{"formula": "monoclinic PtP₂S₆", "sg": "C2", "xc": "HSE06", "calculated smallest direct gap [eV]": 2.14, "calculated E_g (with SOC) [eV]": 1.86, "calculated lowest direct bandgap including spin-orbit interaction [eV]": 2.15}
{"formula": "rhombohedral Rb₃Bi₃SnS₈", "sg": "R-3m", "xc": "HSE06", "calculated smallest direct gap [eV]": 2.47, "calculated E_g (with SOC) [eV]": 1.73, "calculated lowest direct bandgap including spin-orbit interaction [eV]": 2.25}
{"formula": "Ba2Sr2Bi2O", "sg": "I4/mmm", "xc": "HSE06", "calculated smallest direct gap [eV]": 0.97, "calculated E_g (with SOC) [eV]": 0.37, "calculated lowest direct bandgap including spin-orbit interaction [eV]": 0.37}
{"formula": "tetragonal Rb₂KTcO₄", "sg": "I-4", "xc": "HSE06", "calculated smallest direct gap [eV]": 2.57, "calculated E_g (with SOC) [eV]": 2.21}